At the r2SCAN meta-GGA level, Ti6AlSnC2 (titanium aluminum tin carbide) (space group Fm-3m) shows a DOS within ~0.2 eV of EF of 0.682 states/eV per atom. According to PBEsol+SOC, Ba2VO4 (barium vanadium oxide) (space group I4/mmm) has a DOS within ~0.2 eV of EF of 0.388 states/eV per atom, a maximum local spin moment of 0.706 μ_B and a maximum on-site orbital magnetic moment (absolute value) of 0.028 μ_B. According to PBEsol+U, KNaMnCl6 (potassium sodium manganese chloride) (space group C2) (spins 120° spiral) (remark: doubtful) has an energy difference ΔE with respect to the FM-initialised solution of -0.184 meV per Mn atom. At the GGA-PBEsol level, intermetallic Co2Pt4AuNi (space group P4mm) shows a cell volume per atom of 13.7 Å^3/atom. According to HSEsol, TiPdSi (titanium palladium silicide) (space group P6_3mc) has a bulk modulus B0 of 175 GPa. At the OFR2 level, InGeP (space group P3m1) (on the lattice of AlGeP) shows a median optical transition energy E_med of 4.212 eV. At the GGA-PBEsol level, Rb2ZnS2 (rubidium zinc sulfide) (space group Ibam) shows a cell volume per atom of 28.0 Å^3/atom. At the GGA-PBEsol level, Al2CS (space group I-42d) shows a Hill-averaged shear modulus GH of 66.76 GPa, an aggregate Young's modulus Y (VRH) of 168.2 GPa, an elastic stiffness constant C11 of 174.5 GPa, an elastic stiffness constant C12 of 85.49 GPa and an elastic stiffness constant C13 of 90.63 GPa. At the PET-OMat-S (machine-learned potential) level, intermetallic Fe14CoIn (space group Cmmm) shows a cell volume per atom of 12.1 Å^3/atom. At the r2SCAN meta-GGA level, intermetallic Ni2CuIn4 (space group R-3m) shows a bulk modulus B0 of 87 GPa. At the r2SCAN meta-GGA level, intermetallic UPdZn (space group P-62m) (remark: not the ground state; doubtful: it includes the strain energy of another functional's geometry) shows a formation energy from the elements of -0.34 eV/atom. At the MN15 level, MgMn5Te6 (magnesium manganese telluride) (space group P3m1) shows a maximum local spin moment of 4.551 μ_B. At the HSE06+D3 level, SrPbBi4O8 (strontium lead bismuth oxide) (space group Cm) (on the lattice of BaSrBi4O8) (remark: doubtful: it relaxed to a cell whose proportions differ from the given one's by over 8%) shows a theoretical electronic band gap of 3.11 eV. According to PBEsol+SOC, intermetallic Zn3PrBi2 (space group P-3m1) has a net magnetization of 0.41 μB/atom. According to r2SCAN meta-GGA, PtPb4S2Se3 (space group R3m) has a density of 8.593 g/cm³, an average nearest-neighbor distance of 2.881 Å, a cell parameter a of 4.178 Å, a c-axis length of 50.81 Å and a ⟨dNN⟩ (Pt site, 6-fold coordination) of 2.636 Å. At the BEEF-vdW level, Ba2AuS2Br (space group R-3m) shows a cell volume per atom of 39.6 Å^3/atom. At the r2SCAN meta-GGA level, intermetallic NbPd3Zn2 (space group P4/mmm) shows a DOS within ~0.2 eV of EF of 0.376 states/eV per atom. According to r2SCAN meta-GGA, Hf2GaC (space group R3m) has an elastic stiffness constant C13 of 67.60 GPa, an elastic stiffness constant C33 of 277.3 GPa, an elastic stiffness constant C44 of 91.16 GPa, a νH of 0.210, a polycrystalline longitudinal sound velocity of 5.053 km s⁻¹ and an isotropic aggregate VS of 3.061 km s⁻¹. According to DFT-LDA, intermetallic FeBi2 (space group I4/mcm) (spins parallel) has a cell volume per atom of 21.7 Å^3/atom. At the HSE06 hybrid DFT level, AgCdAlTe3 (silver cadmium aluminum telluride) (space group Cm) (+0.8% biaxial strain in the (001) plane) shows a longest Cd bond length in the first coordination shell of 2.882 Å and a strain component in the direction normal to (001) of -0.860 %. According to GGA-PBEsol, Mg2RuH6 (space group Fm-3m) (+2% uniaxial strain along [111], other dimensions held) (remark: doubtful: two programs disagree under PBEsol) has a hole effective mass (harmonic mean over directions) of 8.623 m_e. According to r2SCAN meta-GGA, CrCa2SbO6 (space group C2/m) has a cell volume per atom of 11.6 Å^3/atom. According to MS1, ferrous sulfide (space group P-6m2) (at 12 GPa) (remark: not the ground state) has a DOS within ~0.2 eV of EF of 0.538 states/eV per atom, a mean Fermi speed of 4.950 10⁵ m/s, a degree of spin polarisation around EF of 5.03 % and a maximum local spin moment of 2.638 μ_B. Experiment gives FeS (hexagonal) at ambient pressure an ordered moment of 4 μB (for Fe, neutron diffraction). According to GGA-PBEsol, intermetallic TaNi4Al3 (space group P4/mmm) has a cell volume per atom of 12.2 Å^3/atom. According to rVV10, C6Br4S4 (space group P21/c) has a minimum optical phonon frequency ω_min at the Γ point (imaginary modes negative) of 13.39 cm^-1. According to vdW-DF-C09, Ru4Al5Ge (ruthenium aluminum germanide) (space group Cmmm) has a theoretical electronic band gap of 0.00 eV. At the DFT-LDA level, Sn2BiScBa2O9 (space group Cmmm) (remark: doubtful: it includes the strain energy of another functional's geometry) shows a formation energy from the elements of -2.53 eV/atom. At the MACE-MPA-0 (machine-learned potential) level, intermetallic Ag3Pd5 (space group C2/m) (C2/m order with 54% unlike pairs) shows a cell volume per atom of 16.4 Å^3/atom. According to GGA-PBEsol, TlRbLi2Te2 (thallium rubidium lithium telluride) (space group P4mm) (on the lattice of CsRbLi2Te2) has a bulk modulus B0 of 11 GPa. At the MACE-MPA-0 (machine-learned potential) level, Zr3Rh3Al2Ga (space group Amm2) shows a Hill-averaged shear modulus GH of 35.16 GPa, an aggregate Young's modulus Y (VRH) of 97.33 GPa, a νH of 0.384, a polycrystalline longitudinal sound velocity of 4.981 km s⁻¹, an isotropic aggregate VS of 2.160 km s⁻¹ and a Debye temperature from elastic constants of 280.9 K. At the MACE-MPA-0 (machine-learned potential) level, MgAg2GeSe4 (space group C2) shows a relative energy E_rel (reference: I-42m ordering) of -16.80 meV per atom. According to r2SCAN+SOC, TiNbSb (space group P4/nmm) has a formation energy from the elements of -0.36 eV/atom.